Crystal; Space group; Method; Result
SnAcSbO6; P-31c, no. 163; r2SCAN; "nearest neighbours (Sb–O) 1.99 Å; nearest neighbours (Sn–O) 2.07 Å; nearest neighbours (Ac–O) 2.55 Å"
Mn-Au compound MnAu3; I4/mmm, no. 139; r2SCAN + spin-orbit coupling; "magnetic anisotropy constant 0.14 MJ/m³; magnetic anisotropy energy 0.058 meV per magnetic atom"